Calculated properties

- TiMg₇H₁₆ (Fm3̄m, #225), neutral interstitial Ti, 24-atom supercell: r2SCAN largest displacement of a host atom 0.243 Å